DFT results

compound	symmetry	case	functional	remark	calculated largest Eg near the Fermi energy [eV]
Sc2InAl2N5	Imm2	neutral Vac_N (next to 4 Al and 2 Sc), 50-atom cell	hybrid DFT (HSE06)	doubtful	1.274